DFT results

formula, space group, case, theory, remark, result
UTcC2, "Pnma, no. 62", "(001) facet, slab thickness = 11.0 Å", optPBE-vdW, -, DOS within ~0.2 eV of EF 1.503 states/eV per atom
Sr2Ir3PtGa4, "P-4m2, no. 115", "point defect Si_Ga (site 1 of 3), 1/16 substitution", BEEF-vdW, doubtful: it includes the strain energy of another functional's geometry, substitution energy E_sub -0.39 eV
Li2CaAg2As2, "R-3m, no. 166", "neutral point defect V_Ag, vs. pure elements, 28 atoms/cell", PBEsol, -, formation energy E_f 0.46 eV
Ag7Al, "Fm-3m, no. 225", "neutral point defect V_Al, Al-rich environment, 32 atoms per supercell", TM, doubtful: it includes the strain energy of another functional's geometry, formation energy E_f 1.62 eV
LiSc2RuO6, P21/c, "Ti substituting for Sc, 1 in 8", HSEsol, not the ground state, calculated energy gap between occupied and unoccupied states 1.101 eV; net spin magnetic moment per cell 11 μB; highest spin magnetic moment among all atomic sites 1.779 μB
LaNiCuAl2, "P4/nmm, no. 129", "(100) facet, slab thickness = 4.2 Å", optB86b-vdW, doubtful: it includes the strain energy of another functional's geometry, γ_surf 1.42 J/m2
ScCu9Al2, "C2/m, no. 12", "neutral point defect Cu_Al, vs. pure elements, 36 atoms/cell", r2SCAN, -, formation energy E_f 0.86 eV
Sc4SnBiN2, P-6m2, "(11-20) surface, 6.6 Å film", PBEsol, -, DOS within ~0.2 eV of EF 0.709 states/eV per atom